Calculated properties

Q: What does r2SCAN-D4//ωB97X-D3(BJ) give for the gas-phase dissociative electron attachment e⁻ + GaMe2(Me-amd) → GaMe2⁻ + Me-amd (Me-amd: N,N'-dimethylacetamidinato) (remark: not checked against measurements)?
A: The thermodynamic energy threshold E_thr at 0 K is 3.07 eV.

Q: What does r2SCAN on r2SCAN+rVV10 geometries give for a C atom (bonded to H, 2 C and Ru; C-C 1.41 to 1.43 Å, C-Ru 2.19 Å; one of 2 alike) of gaseous tricarbonyl(1,3-cyclohexadiene)ruthenium (Ru(chd)(CO)3) (isolated molecule)?
A: The Bader atomic charge q(C) in the electronic ground state is -0.18 e and the Bader atomic charge q(C) in the core-hole final state, hole charge counted is -1.21 e.